First-principles data

crystal	symmetry	case	experiment	theory	remark	result
WC-type niobium nitride	-	(112̄0) surface, 4.4 Å film	-	PBEsol	-	DOS near EF (about ±0.2 eV) 0.894 states/eV per atom
ordered Sn₀.₁₂₅Si₀.₈₇₅	P4̄m2	Sn_Si⁰ (site 1 of 4), 32-atom cell, Si-rich	-	optB86b-vdW	doubtful: it includes the strain energy of another functional's geometry	defect formation energy -0.21 eV
h-gallium telluride	-	sheet, 1 layer	GaTe (C2/m): ionisation energy 4.95 eV	LDA	-	ionisation energy 5.38 eV
InTe	Fm-3m	(110) surface, 13.1 Å film	-	revPBE+D3(BJ)	doubtful	surface energy 0.64 J/m2
AlGaPAs	Pmm2	Zn_Ga, 1 in 8	-	r2SCAN	-	ΔE_sub 0.98 eV
CuO (cupric oxide)	P4₂/mmc	(101) surface, 10.1 Å film	-	r2SCAN	-	DOS near EF (about ±0.2 eV) 0.573 states/eV per atom
ScInAl2O6	R3	-	-	PBEsol	-	static εr 13.7
ilmenite-type magnesium metagermanate	R3̄	Vac_O⁰, 40-atom cell	-	PBEsol	-	mean radial shift ⟨Δr⟩ of the defect's first neighbours (negative if inward) 0.001 Å; max. displacement of host atoms 0.292 Å